compound	symmetry	theory	remark	result	measured
Bi<sub>2</sub>Sr<sub>5</sub>O<sub>2</sub>(310) surface	Ima2	r2SCAN	-	surface energy 0.7 J/m²	-
Au<sub>7</sub>Pd	Fm-3m	Meep, on r2SCAN	-	contrast of the mask's dense lines 98.5 %; mask's difference in best focus between two pitches 6.5 nm	-
LaAl5	P6/mmm	r2SCAN	-	bulk modulus 77 GPa	-
ordered Ga<sub>0.5</sub>Al<sub>1.5</sub>O<sub>3</sub>	P-1	r2SCAN	-	net magnetic moment 0.0 μB per atom	-
ordered In<sub>0.5</sub>Al<sub>0.5</sub>Sb	P-4m2	r2SCAN+rVV10	-	formation energy -0.2 eV per atom	-
β-Ga<sub>2</sub>O<sub>3</sub>	-	r2SCAN with independent particles and HSE06's gap, where absorption reaches 1 per μm	-	photon energy at which absorption reaches 1 per μm 4.28 eV	-
Sr<sub>2</sub>Sb<sub>2</sub>O<sub>7</sub> weberite	-	r2SCAN	-	theoretical band gap 2.3 eV	band gap 4.0 eV (weberite)
PbFCl-type SmOCl	-	HSE06	4f levels left out	theoretical least direct gap 6.20 eV	-